{"formula": "amorphous SiO2 with 4.1 OH per nm², carrying the product of Ru(chd)(CO)3 → Ru(chd)(CO)2* + CO", "case": "reaction Ru(chd)(CO)2* + H2 → RuH(CO)2(chd·H)*, 1.45 nm² cell, gas at 10 Pa", "xc": "transition-state theory on rev-vdW-DF2//r2SCAN+rVV10", "remark": "not checked against measurements; one patch of a glass that a learned potential made; the precursor's own reaction is doubtful; the product can fall back, so it assumes a further step that takes 1 s; the slab has a lower form; with estimated vibrations", "common logarithm of the net per-site reaction rate in s⁻¹ at 150 °C, competition from other reactions ignored": -14.9, "common logarithm of the net per-site reaction rate in s⁻¹ at 250 °C, competition from other reactions ignored": -12.2, "common logarithm of the net per-site reaction rate in s⁻¹ at 350 °C, competition from other reactions ignored": -12.0, "common logarithm of the net per-site reaction rate in s⁻¹ at 450 °C, competition from other reactions ignored": -12.0}
{"formula": "acid-hydrolytic rupture of the Si–N linkage of Si(OH)3-NH2 (a molecular model of silicon nitride) by H3O⁺ in aqueous media", "case": "3 further explicit waters, etchant at 1 mol/L, associative path", "xc": "ωB97M-V/SMD//B3LYP-D4", "remark": "this method missed its lab check; ωB97M-V's Si-N barriers are far below those from measured etch rates", "gas-phase electronic term ΔE‡_gas of the Gibbs energy of activation at 25 °C [kJ/mol]": 29.0, "continuum solvation contribution to the Gibbs energy of activation at 25 °C [kJ/mol]": 4.8, "ΔZPE‡ at 25 °C [kJ/mol]": -6.4, "ΔH_therm contribution to ΔG‡(25 °C) [kJ/mol]": -2.2, "entropic contribution (−TΔS‡) to the Gibbs free energy of activation at 25 °C [kJ/mol]": 3.7}